Calculated properties

At the the study of adsorption in HSE06 (starting from r²SCAN's structures) level, the (131) facet of HfCrB₄ (hafnium chromium boride) in Cmmm shows a hydrogen adsorption energy calculated with the HSE06 hybrid functional of -1.12 eV.

At the DFT-r2SCAN level, the (112̄4) facet of HfBeSi (hafnium beryllium silicide) in P6₃/mmc shows a WF of 4.34 eV.

According to DFT-r2SCAN, the (001) facet of Ag₂MgSiTe₄ in I4̄ (remark: may be polar) has a surface energy σ of 0.39 J/m².

At the r²SCAN+rVV10 level, CaAs (calcium arsenide) in P6̄2m shows a total magnetic moment per atom of 0.00 μB per atom.

According to DFT-r2SCAN, the (001) surface of Sc5SbTe4 in I4/m (remark: on (001), next to Sc) has a r2SCAN dissociative adsorption energy of NH₃ (adjacent fragments) of -0.64 eV.

According to DFT-PBEsol, Pt5TlAs in P4/mmm has a total magnetic moment per atom of 0.00 μB per atom.

According to DD-r²SCANH with spin-orbit coupling, AuI in P42/ncm has a DD-r²SCANH Eg(min. direct) − Eg(fundamental) of 0.48 eV.

At the RPBE level, the (010) facet of Fe-Ir compound Fe₂Ir in Cmcm shows a RPBE-calculated hydrogen adsorption energy ΔE_H* of -0.43 eV, an energy of adsorption of CH₃ (GGA-RPBE) of 0.76 eV and a ΔE(*H) − ΔE(*CH₃) (GGA-RPBE) of -1.19 eV.

At the r²SCAN+D4 level, SbAsTeSe2 in R3m shows a ΔEf of -0.16 eV/atom.

At the OFR2 level, Ni3Pd4 in C2/m shows a V/N of 13.0 A^3/atom.

At the DFT-r2SCAN level, the (01-14) surface of Ba6Ru3O12Cl2 in P-3m1 shows a surface energy σ of 0.52 J/m².

At the DFT-r2SCAN level, SrCa₃O₄ (strontium calcium oxide) in Pm3̄m shows a rigidity modulus of 74 GPa and an elastic modulus (E) of 182 GPa.